| Compound | Space group | System | Theory | Remark | Result |
|---|---|---|---|---|---|
| LiRhSe2 | R3m | - | rSCAN | doubtful: it includes the strain energy of another functional's geometry | formation energy per atom -0.80 eV per atom |
| GaAl4P2As3 | I-4m2 | +1.5% uniaxial strain along [110], other dimensions held | PBEsol | without LO-TO splitting | highest phonon wavenumber at q = 0 (without LO–TO splitting) 421 cm-1 |
| Cl5F3Pd2 | Cm, monoclinic | -1.2% biaxial strain in the (001) plane | WC | - | strain-induced change in total energy 1.195 meV per atom; ⟨σ_∥⟩ (tension positive) -0.878 GPa |
| GeSi3WZr3 | Pm, monoclinic | - | LDA | - | theoretical E_gap 0.00 eV |
| S3Se3SiSn2 | P3m1, trigonal | on the lattice of Sn2GeS3Se3 | r2SCAN+D3(BJ) | without LO-TO splitting | highest phonon wavenumber at q = 0 (without LO–TO splitting) 450 cm-1 |
| CaCo2O6 | P-31m, trigonal | - | PET-OMat-S (machine-learned potential) | - | min. optical phonon freq. at Γ (imag. as negative) 168.7 cm-1 |
| C2GeSnY6 | Fm-3m, cubic | - | HISS | - | v_L (polycrystal) 5.854 km s⁻¹; v_t (polycrystal) 3.650 km s⁻¹; Debye temperature derived from elastic moduli 423.1 K |
| S3Se2Sn4Sr | Immm, orthorhombic | - | HISS | - | theoretical E_gap 0.58 eV |